We ran rev-vdW-DF2 on the band of the Hf-O stretch of O bonded to Hf and Ti (mixed with the Hf-O stretch of OH bonded to Hf; one mode per cell) at the reacting site after the step Hf-O-H* + Ti(OMe)4 → Hf-O-Ti(OMe)3* + MeOH (earlier: HfCl4 binds at O-H and loses Cl as HCl, then H2O replaces the grafted group's Cl with OH, releasing HCl (three times)) on α-cristobalite SiO2(101) with a single-silanol density of 4.9 nm⁻² (1.6 nm² supercell) (remark: the product may have lower forms) and found that its d_avg of the bonds involved in the stretching mode is 2.087 angstrom.